{"formula": "KTe3O6F", "sg": "R-3", "case": "neutral K monovacancy (V_K), 44-atom cell", "xc": "LDA", "remark": "doubtful", "total spin magnetic moment of the cell [Bohr magnetons]": 0.042, "maximum local spin moment [Bohr magnetons]": 0.002}
{"formula": "Ba3MnGe2O8", "sg": "P-3m1", "case": "neutral Ba monovacancy (V_Ba) (23-fold site), 28-atom cell", "xc": "PBEsol+SOC", "total spin magnetic moment of the cell [Bohr magnetons]": 8.001, "maximum local spin moment [Bohr magnetons]": 3.902, "maximum absolute local orbital moment [Bohr magnetons]": 0.028}
{"formula": "L12 Fe3Pt", "sg": "Pm-3m", "case": "Ga-for-Fe substitution (Ga_Fe), 1 in 24", "xc": "PBEsol", "remark": "doubtful", "total spin magnetic moment of the cell [Bohr magnetons]": 60.78}
{"formula": "Mg2BiAsO6", "sg": "Cmcm", "case": "P-for-O substitution (P_O) (3-fold site), 8.33% P", "xc": "BEEF-vdW", "remark": "doubtful: the k-mesh, or the interpolation on it, may be too coarse", "total spin magnetic moment of the cell [Bohr magnetons]": 0.500, "maximum local spin moment [Bohr magnetons]": 0.177}
{"formula": "Nb2O5", "sg": "C2/m", "case": "Co substituting for Nb, 25% Co", "xc": "PBEsol+SOC", "total spin magnetic moment of the cell [Bohr magnetons]": 1.997, "maximum local spin moment [Bohr magnetons]": 1.083, "maximum absolute local orbital moment [Bohr magnetons]": 0.024}
{"formula": "AlSb", "case": "Li-for-Al substitution (Li_Al), 1 in 27", "xc": "r2SCAN+rVV10", "remark": "doubtful: the moment doesn't fit the electron count, so bands are partly filled on this k-mesh", "total spin magnetic moment of the cell [Bohr magnetons]": 1.25, "maximum local spin moment [Bohr magnetons]": 0.097}
{"formula": "LiSrP", "sg": "P63/mmc", "case": "neutral P monovacancy (V_P), 24-atom cell", "xc": "mBJ", "remark": "doubtful: the moment doesn't fit the electron count, so bands are partly filled on this k-mesh", "total spin magnetic moment of the cell [Bohr magnetons]": 0.853, "maximum local spin moment [Bohr magnetons]": 0.027}
{"formula": "Ga7PAs6", "sg": "Cm", "case": "neutral Ga vacancy (site 6 of 7), 42-atom cell", "xc": "PBEsol", "remark": "doubtful: the moment doesn't fit the electron count, so bands are partly filled on this k-mesh", "total spin magnetic moment of the cell [Bohr magnetons]": 0.637, "maximum local spin moment [Bohr magnetons]": 0.068}